Computed values

## NH$_2$-terminated α-cristobalite SiO$_2$(101) (4.9 NH$_2$/nm²), MoCl5 adsorbed, 1.63 nm² cell
optB88-vdW//r²SCAN+rVV10 results
remark: not checked against measurements; the slab has a lower form; the surface is metastable, as it has a lower form
molecular adsorption energy (negative if bound): -1.64 eV

## hydroxylated m-HfO$_2$($\bar{1}$11) (2.3 terminal OH nm⁻², 2.3 bridging OH nm⁻²), reaction O-H* + Si(OEt)4 → O-Si(OEt)3* + EtOH (first ligand exchange), 1.31 nm² cell
r²SCAN+rVV10 results
remark: this method missed its lab check on barriers
activation barrier from the adsorbed state: 0.63 eV
ΔE‡ measured from the infinitely separated reactants: -1.98 eV
backward barrier from the adsorbed products: 0.59 eV
effective energy barrier including the desorption step (largest climb from any state to any later state): 0.94 eV

## MnI$_2$⁺ + I dissociation channel of the isolated, rearranged MnI$_3$⁺ ion
ωB97M-V//ωB97X-D3(BJ) results
remark: not checked against measurements; includes a large, rough spin-orbit shift; spin-contaminated
ΔE of dissociation at 0 K: 1.66 eV

## gas-phase reaction ZrBr4 → ZrBr3 + Br
a collision-limit estimate on ωB97M(2)//PBE0-D3(BJ) results
remark: not checked against measurements
maximum possible log10 k∞ at 200 °C, k∞ in s⁻¹: -27.4
maximum possible log10 k∞ at 300 °C, k∞ in s⁻¹: -19.5
maximum possible log10 k∞ at 400 °C, k∞ in s⁻¹: -14.0

## bare W(110), reaction Ta(NMe2)5 → Ta(NMe2)4* + NMe2* (Ta(NMe2)5 = pentakis(dimethylamido)tantalum) at a full inhibitor layer of (dimethylamino)trimethylsilane (bound by SiMe3(NMe2) → SiC5H14N* + ½ H2; 2.0 per nm²), less one molecule per cell,, 1.48 nm² cell, gas at 10 Pa
transition-state theory on r²SCAN+rVV10 results
remark: not checked against measurements; a product has no bond to the surface, and might desorb; its electronic state is in doubt; the product can fall back, so it assumes a further step that takes 1 s; the top may be a constrained point on the way into the layer; with estimated vibrations
log10 of the net rate per site in s⁻¹ at 150 °C, for this reaction in the absence of competing ones: -5.4
log10 of the net rate per site in s⁻¹ at 250 °C, for this reaction in the absence of competing ones: -7.8
log10 of the net rate per site in s⁻¹ at 350 °C, for this reaction in the absence of competing ones: -9.4

## gas-phase protolysis Ir(MeCp)(cod) + HCOOH → Ir(HCOO)(cod) + MeCpH, MeCpH: 1-methylcyclopentadiene, cod: 1,5-cyclooctadiene
ωB97M-V//ωB97X-D3(BJ) results
remark: this method missed its lab check on activation energies; part of the path wasn't followed, so the barrier may be higher
H(TS) − H(separated reactants) at 298 K on the singlet (S = 0) surface: 116.4 kJ/mol

## OCHNCO adsorbed on the Cu (111) facet
optB88-vdW//rev-vdW-DF2 results
remark: the same calculation in rev-vdW-DF2 missed its lab check
binding energy to the surface (negative if bound): -0.89 eV
formation energy (gas-phase reference states: H$_2$O, CH$_4$, NH$_3$, H$_2$): 4.07 eV

## the gas-phase reaction TiCl3(OMe) → TiCl3 + OMe
ωB97M(2)//PBE0-D3(BJ) results
remark: not checked against measurements
bond dissociation enthalpy (BDE) at 298 K: 401.3 kJ/mol

## surface reaction N$_2$H$_4$(ads) → 2 NH$_2$(ads) on Ru(0001) with NH preadsorbed at a coverage of 5.9 nm⁻², 1.02 nm² cell
harmonic transition-state theory on optB88-vdW//rev-vdW-DF2 results
remark: the same calculation in rev-vdW-DF2 missed its lab check on clean surfaces' barriers; the layer rearranges into a lower form than its reference
log10 of the reverse rate constant in s⁻¹ at 300 °C, per site at unit coverages: -4.4

## freestanding (10$\bar{1}$0)-oriented film of wurtzite AlN (P63mc, 6 cation layers thick), 2×1 cell, with 2 HCl taken up on each face per 31 Å² cell
r²SCAN+rVV10 results
remark: not checked against measurements
d_1,2 (cation layers numbered from the surface, mean of both surfaces): 2.694 Å
d_2,3 (cation layers numbered from the surface, mean of both surfaces): 2.687 Å
d_3,4 (cation layers numbered from the surface, mean of both surfaces): 2.687 Å

## dissociation of an isolated SiF$_2$(NH$_2$)$_2$ molecule into SiF(NH$_2$)$_2$ and F⁻ upon capture of a free electron
r²SCAN-D4//ωB97X-D3(BJ) results
remark: not checked against measurements
0 K thermochemical threshold energy: 3.60 eV

## the reaction NH2* + O* → NH* + OH* on Al-terminated Al3Ta(110)
rev-vdW-DF2 results
remark: this method missed its lab check
reaction barrier referenced to the separately adsorbed reactants: 1.05 eV

## gaseous PF2Br⁻, doublet, anion of: bromodifluorophosphine
ωB97X-D3(BJ) results
zero-point energy: 0.135 eV

## elemental silicon, In–F complex (In$_\text{Si}$–F$_\text{i}$), charge 0, C1 but nearly Cs symmetry
PBEsol at r²SCAN's lattice results
F-Si bond distance at the defect in the 64-site cell with one k-point: 1.677 Å

## substrate-free ZrO$_2$ film with a thickness of 6 cation layers, cut parallel to the (001) plane of the polar Pca21 crystal, polar axis c, with 1 × (O replaced by N on the positive face and O replaced by F on the negative face) per 27 Å² cell
r²SCAN+rVV10 results
remark: the same calculation in HSE06 missed its lab check; the k-mesh can miss a band edge
bulk-referenced ionization potential of the positively polarized surface: 8.12 eV
bulk-referenced ionization potential of the negatively polarized surface: 7.61 eV

## gaseous Se(NMe2)
PBE0-D3(BJ) results
total dipole moment: 2.76 D
HOMO eigenvalue: -5.78 eV
computed HOMO–LUMO gap: 3.23 eV
ZPE: 214.3 kJ/mol
standard molar entropy at 298 K: 327 J/(mol K)
ω of the strongest IR band (harmonic): 3010 1/cm

## LiF (100), ligand transfer F* + AlCl(CH3)2 → CH3* + AlFCl(CH3), which hands CH3 to a top Li atom (originally bonded to 5 F), 1.18 nm² cell
transition-state theory on rev-vdW-DF2//r²SCAN+rVV10 results
remark: r2SCAN+rVV10 missed its lab check on barriers; a higher saddle may lie on the way; a lower path may exist; the products lie above the transition state
log10 of the pseudo-first-order rate constant in s⁻¹ per free site, from the gas at 1 Torr and 250 °C: -11.0
log10 of the pseudo-first-order rate constant in s⁻¹ per free site, from the gas at 1 Torr and 350 °C: -9.4
log10 of the rate coefficient in s⁻¹ for crossing the activation barrier from the adsorbed state, 150 °C: -13.9
log10 of the rate coefficient in s⁻¹ for crossing the activation barrier from the adsorbed state, 250 °C: -9.1
log10 of the rate coefficient in s⁻¹ for crossing the activation barrier from the adsorbed state, 350 °C: -5.8

## wurtzite BeO with Mg on 4.17% of the cation sites, stress-free, one quasi-random Be46Mg2O48 cell
r²SCAN+rVV10 results
remark: not checked against measurements
cell parameter a: 2.712 Å
unit-cell parameter c: 4.393 Å

## amorphous phase of In-Ga-Zn-O with 2:1:1 cation stoichiometry, O atom (bonded to 3 In and 1 Zn; 3.95 Å from the defect) at interstitial H (charge -1; as H on metal; nearest metals Zn at 1.7 Å, Zn at 1.7 Å, In at 2.5 Å, Ga at 3.0 Å and Zn at 3.2 Å)
LAK on r²SCAN geometries results
remark: such values missed their lab check; a learned potential made the glass; usually not the lowest form at this charge
NQCC C_Q for ¹⁷O: -1.58 MHz

## gaseous TaCl4(OPh)
PBE0-D3(BJ) results
total dipole moment: 3.85 D
HOMO eigenvalue: -7.36 eV
computed HOMO–LUMO gap: 4.54 eV
ZPE: 263.7 kJ/mol
standard molar entropy at 298 K: 509 J/(mol K)
ω of the strongest IR band (harmonic): 1311 1/cm

## gas-phase reaction Al(iPr-amd)(C2H5)2 → Al(CH3CH(CH3)NC(CH2)NCH(CH3)CH3)(C2H5) + C2H6, iPr-amd: N,N'-diisopropylacetamidinate
rev-vdW-DF2//PBE0-D3(BJ) results
remark: the same calculation in ωB97M-V missed its lab check on main-group barriers
activation enthalpy at 298 K (one step): 226.2 kJ/mol

## gas-phase dissociative ionization e⁻ + dioxane → C4H7O2 (SMILES [CH]1COCCO1) + H⁺ + 2 e⁻, parent molecule: 1,4-dioxane
B2GP-PLYP-D3(BJ)//ωB97X-D3(BJ) results
remark: this method's mean absolute error is over its lab check's limit
0 K thermochemical threshold energy: 17.59 eV

## SnS-type phase of monolayer SnS, at -2% strain along the armchair axis with the other axis held, in a form with the polar displacement turned along the zigzag axis, on the polar form's lattice
r²SCAN+rVV10 results
remark: not checked against measurements
relative energy E$_{rel}$ with the polar configuration as reference: 72.10 meV per 4-atom cell

## freestanding (11$\bar{2}$0)-oriented film of wurtzite ZnO (P63mc, 14 cation layers thick), bare
r²SCAN+rVV10 results
remark: this method missed its lab check
cation layer 7–8 spacing change vs. bulk (layer 1 at surface, avg. of both sides): -0.3 %